Calculations on MnPd2F6 in Cmmm, No. 65 with r2SCAN+U yield a ΔHf of -1.93 eV per atom.